First-principles data

crystal  symmetry  system  theory  remark  direction-averaged surface stress (tensile positive) [N/m]
Fe3Ga2  R-3m  (10-11)-oriented surface, outermost layer Ga, subsurface Fe  r²SCAN  -  2.3
YSc5N6  C2/m  (111)-oriented surface, outermost layer Sc2N2, subsurface YScN2  r²SCAN  -  0.6
Nd3FeGaSe7  P63  (10-10)-oriented surface, outermost layer half a plane of Fe, subsurface Se, Se, Se, Nd, Nd, Se, GaSe, Nd, Se, Se, Se, Se, Nd, GaSe, Se, Nd, Nd, Se, Se, Se, 2 Fe and Se  r²SCAN  4f levels left out  -0.5
brannerite-type CuV2O6  C2/m  (111)-oriented surface, outermost layer O, subsurface 2 O  r²SCAN  -  1.6